Simulation summary

Calculations on an intermediate of the gas-phase ligand exchange Mo(CH3)2Cl2 + Al(CH3)3 → Mo(CH3)3Cl + Al(CH3)2Cl (triplet, with both the old and the new bonds) with ωB97M-V//ωB97X-D3(BJ) (remark: not checked against measurements) yield an enthalpy at 298 K with respect to the infinitely separated reactants of -76.7 kJ mol⁻¹. Calculations on an O atom (bonded to 4 Zn at 1.95 to 2.05 Å) in amorphous In-Zn oxide (In:Zn = 1:5) (defect-free, quenched sample 5) with r2SCAN with semicore states (remark: such values missed their lab check; a learned potential made the glass) yield a ¹⁷O quadrupole coupling C_Q (eQV_zz/h) of -1.98 MHz. Calculations on Li_i at the Si core of the Lomer edge dislocation in SiC (space group F4̄3m) (Burgers vector 1/2⟨110⟩, line along ⟨110⟩, glide plane (001), core structure: 5/7 ring, one defect per 12.3 Å of line) with r²SCAN (remark: the crystal between the cell's cores is strongly sheared) yield a dNN(Li), bulk, q = +1 of 1.89 Å and a Lowdin charge of Li, bulk defect in charge state +1 of 0.78 e. Calculations on the (B_Al–Hᵢ) defect complex in wurtzite AlN (space group P6₃mc) (total spin moment of 1 μB in the 0 charge state and 0 μB in the -1 charge state, with a metastable structure in the 0 charge state) with r²SCAN (remark: one charge is never the lowest (negative U); this method missed its lab check) yield an acceptor ionization energy (0/1-) of 1.35 eV and a transition level ε(0/1-) measured down from the CBM of 3.55 eV. Calculations on an added Se atom (bonded to 2 Si at 2.09 to 2.24 Å with an angle of 96°; 4.2 Å into the amorphous Si3N4 from the interface) at an N dangling bond (backed by two Si) with Se in place of the N (charge 0; 4.2 Å into the amorphous Si3N4 from the interface) in a stack of SiO2 on Si3N4 with HSE06 ΔSCF (remark: atoms' shifts narrowly missed their lab check; one small model of the interface) yield a Se 3d binding-energy shift from gaseous H₂Se, with the solid referenced to the VBM of amorphous Si₃N₄ and the gas to the vacuum level of -9.42 eV. With PBEsol on r2SCAN geometries, we obtain for an extra Ga atom in amorphous Ti35Al15N50 (relaxed from the largest voids, mean over sites) (remark: not checked against measurements; a learned potential made the glass) an E_sol vs. bulk Ga of 1.13 eV. With RPBE on rescaled r2SCAN geometries, we obtain for cleavage along a (111) plane doped with Ru at Cu sites in Cu (space group Fm3̄m) (1 Ru per 3 primitive in-plane unit cells (planar density 6.03 × 10¹⁴ cm⁻²), electrically neutral cell, fracture plane between layers initially 2.06 Å apart) (remark: not checked against measurements; may be of another magnetic state) a relaxed work of separation W_sep (both surfaces combined) of 2.45 J m⁻². Calculations on an As vacancy near the interface of Al2O3 on In0.5Ga0.5As(110) (3.1 Å into the In0.5Ga0.5As from interface 1, the upper (110) face of In0.5Ga0.5As against Al2O3, at a site bonded to 2 Ga + 2 In) with HSE (remark: one site in one model) yield a total spin magnetisation in charge state -2 of 1 μ_B, a minimum Ga-In distance across the vacancy (q = -2) of 2.82 Å and a peak single-atom spin from Hirshfeld population analysis, on Ga, in the -2 charge state of 0.21 μ_B. With PBEsol ΔSCF on r2SCAN geometries, we obtain for Hf on Zr's site next to Ti on Zr's site in monoclinic ZrO2 (space group P21/c) (charge 0, atom: Hf with 7 O at 2.06 to 2.24 Å, part of the defect) (remark: such values missed their lab check, which had only other elements; the frozen core may make Hf's shifts 10 to 20% too large) a ΔEB(Hf 4f) relative to Hf_Zr (q = 0) of -0.05 eV. Calculations on an In atom (bonded to 6 O; 3.96 Å from the defect) at an O vacancy (charge +2; the missing O was bonded to 2 In and 2 Ga; nearest metals Ga at 2.4 Å, In at 2.5 Å, Ga at 2.6 Å, In at 2.9 Å and In at 3.6 Å) in amorphous oxide with a metal composition of In:Ga:Zn = 2:3:1 with r²SCAN (remark: such values missed their lab check, which had only other elements; a learned potential made the glass) yield a ¹¹⁵In quadrupolar coupling constant C_Q of 237 MHz and a η (EFG) of 0.20. With r²SCAN, we obtain for C at the Σ11 (113)[1-10] symmetric tilt grain boundary in fcc Au (one solute atom per 0.71 nm²) (remark: not checked against measurements) a free-surface segregation energy of an interstitial solute in bulk gold (Au), solute at its post-cleavage position without relocation (negative if favourable) of -1.13 eV. With DD-r2SCAN, we obtain for the (N_O–V_O) defect complex in α-Al₂O₃ (space group R3̄c) (net magnetization 0 μB (q = +1), 1 μB (q = 0)) (remark: such values missed their lab check) a relaxation energy in charge state +1, from the equilibrium geometry of charge state 0 of 1.59 eV, a HR factor, q = +1, starting at the q = 0 geometry of 26, a ħω_eff, charge state q = +1, along the +1/0 configuration coordinate of 54 meV, a relaxation energy in charge state 0, from the equilibrium geometry of charge state +1 of 1.58 eV, a HR factor, q = 0, starting at the q = +1 geometry of 26 and a ħω_eff, charge state q = 0, along the +1/0 configuration coordinate of 53 meV. With HSE06 on r2SCAN+rVV10 geometries, we obtain for the AbC AbC-stacked PtSSe/SnS₂ heterobilayer with PtSSe on top, ordered Se-Pt-S from the bottom (sites labeled bottom to top, uppercase for anions and lowercase for cations, strained to the same lattice parameter) (remark: not checked against measurements) a valence band maximum with respect to the top-side vacuum level, at 0.41 of the Γ→K distance of -6.949 eV, a layer 1 contribution to the VBM (layers counted from the bottom) of 3 %, a layer 2 contribution to the VBM (layers counted from the bottom) of 97 %, an energy of the conduction band bottom at M with the top-side vacuum level set to zero of -5.763 eV, a fraction of the CBM probability density in layer 1 from the bottom of 96 % and a fraction of the CBM probability density in layer 2 from the bottom of 4 %. With HSE06 on r2SCAN geometries, we obtain for an In atom (bonded to 5 O; 3.57 Å from the defect) at an O vacancy holding one H (charge -1; as H on metal; the missing O was bonded to 3 In and 1 Zn; nearest metals In at 2.1 Å, Zn at 2.3 Å, In at 2.4 Å, In at 2.4 Å and In at 3.1 Å) in amorphous In-Ga-Zn oxide (In:Ga:Zn = 1:3:6) (remark: such values missed their lab check, which had only other elements; a learned potential made the glass; it may ionize in a larger cell; metals trap two of the electrons, and in HSE06 such forms are almost never as stable as charge +1) a ¹¹⁵In quadrupolar coupling constant C_Q of -150 MHz. With RPBE//rev-vdW-DF2, we obtain for H₂* + Cl* → HCl* + H* at the (111) facet of Al₃Sc terminated by both Al and Sc, with 8.6 Cl per nm² already preadsorbed (supercell area of 1.16 nm²) (remark: not checked against measurements) a reaction energy with each species adsorbed separately of 0.56 eV. With GGA-PBEsol, we obtain for fcc Ir Σ5 (310)[001] symmetric tilt grain boundary with Co segregant (substitutional solute on the Ir site, 1.07 atoms nm⁻²) (remark: the solute's site lies off the boundary plane; the functionals differ on the solute's moment) a m_Co, magnetic moment of the Co solute of 1.15 μ_B. Calculations on CuI (space group F4̄3m) (tensile axis ∥ [110], all other σij = 0) with HSE06 on r2SCAN geometries (remark: past the first instability in r2SCAN; on a coarse k-mesh that may miss the band edges) yield a bandgap at the r2SCAN peak stress of 2.53 eV. Calculations on the (P_Si–V_Si) defect complex in zircon-type HfSiO₄ (0 charge state, S = 1/2, symmetry close to C1) with r2SCAN on HSE06 geometries yield an integrated spin density summed over all Hf sites of 0.00 electrons, an integrated spin density summed over all O sites of 1.00 electrons, an integrated spin density summed over all P sites of 0.00 electrons and an integrated spin density summed over all Si sites of 0.00 electrons. With r²SCAN, we obtain for a near-interface As vacancy at Al₂O₃ on As-terminated GaAs(001) (0.7 Å into the GaAs from interface 1, the upper As-terminated (001) face of GaAs against Al₂O₃, site bonded to 2 Al + 2 Ga) (remark: one site in one model; includes a wider rearrangement of the stack; the defect moves or rebonds away from this site; the carrier is trapped on other atoms nearby; the same calculation in HSE06 missed its lab check) a spacing of the (q/q−1) and (q+1/q) charge transition levels, U_eff = ε(q/q−1) − ε(q+1/q), at q = -1 of 1.12 eV and a spacing of the (q/q−1) and (q+1/q) charge transition levels, U_eff = ε(q/q−1) − ε(q+1/q), at q = -2 of -0.50 eV. With r²SCAN, we obtain for an O atom (bonded to 3 In and 1 Zn; 3.72 Å from the defect) at an O vacancy (charge +2; the missing O was bonded to 3 In; nearest metals In at 2.1 Å, In at 2.5 Å, In at 2.8 Å, Zn at 3.0 Å and Zn at 3.3 Å) in amorphous In-Zn-O with In:Zn = 2:1 (remark: such values missed their lab check; a learned potential made the glass; includes a lasting rearrangement of the glass) a ¹⁷O quadrupole coupling C_Q (eQV_zz/h) of 3.46 MHz and a η (EFG) of 0.55. With ωB97M-V//ωB97X-D3(BJ), we obtain for the gas-phase dissociative ionization e⁻ + W(NtBu)(NMe2)2 → W(NtBu)(NMe2) + NMe2⁺ (rearranged) + 2 e⁻ (remark: not checked against measurements; a ground state's spin is unsure) a thermodynamic energy threshold E_thr at 0 K of 9.85 eV. With PW6B95-D3(BJ)//ωB97X-D3(BJ), we obtain for the homogeneous gas-phase silylation step MoOF₄ + Si₂Cl₆ → MoO(SiCl₃)F₃ + SiCl₃F (remark: not checked against measurements) an activation enthalpy ΔH‡ at 298 K for the singlet pathway from isolated reactants of 128.7 kJ mol⁻¹. Calculations on the aqueous cleavage of the Si-C bond of Si(OH)2F-CH3 (a cluster model of a low-k organosilicate) by two HF (3 further explicit waters, etchant at 1 mol/L, its parts already together, associative path) with r2SCAN-D4/SMD//B3LYP-D4 (remark: this method missed its lab check; the change with temperature is unreliable; B3LYP-D4 and ωB97M-V disagree, so the saddle may be misplaced) yield a base-10 logarithm of the per-bond Eyring rate in s⁻¹ at 80 °C and a pre-associated etchant concentration of 1 mol L⁻¹ of -7.3. Calculations on a surface Ti atom (bonded to 3 N, and to 3 O of the adsorbate; 1.0 Å above the adsorbate-free surface's top heavy atom) beside intact adsorbed O3 on (111)-oriented TiN with one NH on every N site of the next growth layer (surface coverage 1.08 nm⁻²) with RPBE ΔSCF on r2SCAN+rVV10 geometries (remark: its lab check passed, but had no case like this; an idealized termination; at best metastable, as a reacted form is lower; a bond of the surface opens) yield a Ti 2p3/2 BE shift from the substrate signal of 0.92 eV. With HSE06-D3(BJ)//r2SCAN+rVV10, we obtain for the reaction I* + H* → HI(g) (recombinative desorption) at the two atoms of one dimer (Ge-I and Ge-H) on chlorine-passivated (2×1) reconstruction of the germanium (001) surface, outside the reaction site (2.56 nm² supercell) (remark: r2SCAN+rVV10 missed its lab check on barriers; the saddle covers only part of the step) a barrier height of 1.52 eV, an activation energy of the reverse reaction starting from the adsorbed products of 0.21 eV and an overall barrier height, largest energy difference between any state and a later, higher one, counting desorption of 2.36 eV. Calculations on the third transition state in the aqueous cleavage of the Si-Si bond of Si(OH)3-Si(SiH3)(GeH3)2 (a cluster model of SiGe) by OH⁻ (3 further explicit waters, etchant at 1 mol/L, associative path; at this point: H transfer) with B3LYP-D4/C-PCM yield a length of the Si–Si bond to the leaving group of 3.906 Å and a magnitude of the imaginary frequency ν‡ of 1592 cm⁻¹. With r2SCAN+rVV10, we obtain for Cs adatom on freestanding 1H-MoS₂ (monolayer) with one Mo atom substituted by Re (remark: not checked against measurements; assumes that the spin changes freely) a barrier to cross the sheet from its landing position of 13.47 eV and an Eb for penetration through the sheet, from the most stable site of 13.53 eV. With r²SCAN, we obtain for a vacancy on the Si site near the interface of the HfO₂/SiO₂ layers on Si(110) (0.6 Å into the Si from interface 4, the lower (110) face of Si against SiO2, at a site bonded to 1 O + 3 Si, Fermi level at the VBM of Si, against Si) (remark: one site in one model; the defect moves or rebonds away from this site; includes a wider rearrangement of the stack; not converged with the cell's size; not checked against measurements) a formation energy (q = -2) of 5.01 eV. Calculations on the (Na_Mg–Ti_Mg) defect complex in MgO (space group Fm3̄m) (energetically preferred configuration in each charge state) with HSE (remark: not checked against measurements) yield a relaxation volume in charge state +1 with the Fermi level at the valence band maximum of 5.4 Å^3, a relaxation volume for q = +1, EF at the CBM of 15.8 Å^3, a min. slope of formation energy vs. (001) biaxial tensile strain across orientational variants of the defect, q = +1, EF = VBM of -82 meV/%, a largest (most positive) strain derivative of the formation energy among defect orientations, (001) biaxial tension, charge state +1, Fermi level at the valence band maximum of -68 meV/%, a rate of change of the formation energy with uniaxial-stress tensile strain along [110], q = +1, Fermi energy at the valence band edge, lowest value over orientations of -44 meV/% and a max. dE_f/dε over orientations (uniaxial stress ∥ [110], tensile ε > 0, q = +1, EF = E_VBM) of -21 meV/%. With r2SCAN on HSE06 geometries, we obtain for the (Ta_Hf–Y_Hf) defect complex in o-HfO₂ (space group Pca2₁) (charge -1, spin 1/2, about C1 symmetry, nucleus: Hf with 7 O at 2.04 to 2.24 Å, 3.47 Å from the atom with the most spin) (remark: the electron may be partly the host's own) a net spin within the atom's Voronoi cell of 0.007 electrons. Calculations on F interstitial near the amorphous Al₂O₃/amorphous InGaZnO₄ interface (on the a-Al₂O₃ side, 0.2 Å from interface 1, bonds to Al: 2 at charge +1, 3 at charge -1) with HSE (remark: one site in one model; includes a wider rearrangement of the stack; involves a charge at which the stack's own anions bond to each other; the defect moves or rebonds away from this site; this method missed its lab check) yield an E(+1/-1) − EV, with EV of amorphous InGaZnO₄ of 1.17 eV, an energy from the +1/-1 transition level up to the amorphous InGaZnO₄ CBM of 1.45 eV, an E(+1/-1) − EV, with EV of amorphous Al₂O₃ of 0.79 eV and an energy from the +1/-1 transition level up to the amorphous Al₂O₃ CBM of 4.65 eV. Calculations on MoF₅ + SiCl₃ → MoF₄ + SiCl₃F (abstraction, gas phase) with collision theory for hard spheres 5 Å across (remark: not checked against measurements; no saddle was found, and the real rate may be far lower; one step's saddle wasn't found in DFT) yield a log10 of an upper bound on the high-pressure-limit rate coefficient in cm³ molecule⁻¹ s⁻¹ at 100 °C of -9.6, a log10 of an upper bound on the high-pressure-limit rate coefficient in cm³ molecule⁻¹ s⁻¹ at 200 °C of -9.6, a log10 of an upper bound on the high-pressure-limit rate coefficient in cm³ molecule⁻¹ s⁻¹ at 300 °C of -9.5 and a log10 of an upper bound on the high-pressure-limit rate coefficient in cm³ molecule⁻¹ s⁻¹ at 400 °C of -9.5.